Compound & Space group & Functional & Remark & Heat of formation [eV/atom] \\
\hline
Cu1 Ga1 Hg2 S1 Se1 Te2 & #1 & PET-OMat-S (machine-learned potential) & - & -0.26 \\
Ta2 V3 & #69 & GGA-PBEsol & - & 0.05 \\
Ag1 Ga4 In1 S2 Se4 Te2 & #3 & r²SCAN & - & -0.59 \\
BaCuZnIn & R3m & GGA-PBEsol & - & -0.18 \\
Ge3 Se2 Sn3 Te4 & #8 & PET-OMat-S (machine-learned potential) & - & -0.23 \\
Be1 Mg2 Te3 & #9 & HSE & - & -0.83 \\
Ga1 I1 O6 Pb1 & #149 & SevenNet-l3i5 (machine-learned potential) & - & -1.00 \\
B2 Ca1 Rh2 & #70 & OFR2 & doubtful: it includes the strain energy of another functional's geometry & -0.66 \\